Calculations on strontium tellurate in I4_1/a with HSEsol yield a computed widest gap near the Fermi level of 4.183 eV and a computed gap between filled and empty levels of 4.183 eV. Calculations on the neutral Al vacancy in Al3CuLa3Si2 in P31m (27-atom host supercell, chemical potentials taken from the elemental phases) with r2SCAN+D3(BJ)-ATM yield a defect formation energy of 1.28 eV.